Within r2SCAN meta-GGA, Mo in #229 ((112)[$\bar{1}$$\bar{1}$1] shear test under a steady hydrostatic tensile preload of 2 GPa, otherwise free to deform, stress and strain zeroed after preloading) is found to have a strain along the plane normal under 1.4% shear of -0.2 %, a strain along the plane normal under 3.5% shear of -0.3 %, a strain along the plane normal under 7% shear of -0.4 %, a strain along the plane normal under 10.5% shear of -0.3 %, a strain along the plane normal under 14% shear of 0.0 % and a strain along the plane normal under 15.8% shear of 0.2 %.
Within r2SCAN meta-GGA, InP in #216 (stretched equally in all directions within (100), thickness unconstrained) is found to have a strain along the plane normal under 12% biaxial strain of -14.8 %, a strain along the plane normal under 14% biaxial strain of -17.5 %, a strain along the plane normal under 16% biaxial strain of -20.1 %, a strain along the plane normal under 18% biaxial strain of -23.0 %, a strain along the plane normal under 20% biaxial strain of -26.6 % and a strain along the plane normal under 22% biaxial strain of -30.6 %.
Within r2SCAN meta-GGA, GaAs in #216 (under (111)[$\bar{1}$$\bar{1}$2] shear, all other stress components relaxed) is found to have a strain along the plane normal under 1.4% shear of 0.0 %, a strain along the plane normal under 3.5% shear of 0.0 %, a strain along the plane normal under 7% shear of 0.1 %, a strain along the plane normal under 10.5% shear of 0.3 %, a strain along the plane normal under 14% shear of 0.7 % and a strain along the plane normal under 17.5% shear of 1.1 %.
Within r2SCAN meta-GGA, AlN in P63mc (wurtzite structure, in shear on (10-11) along [-12-10], other stresses relaxed) is found to have a strain along the plane normal under 21% shear of 0.9 %, a strain along the plane normal under 24.5% shear of 1.2 %, a strain along the plane normal under 26.2% shear of 1.4 % and a strain along the plane normal under 28% shear of 1.6 %.